First-principles data

According to r²SCAN, Co₂CuAl₄ (C2/m) has an average of the 11 shortest interatomic distances from the Co site of 2.522 Å.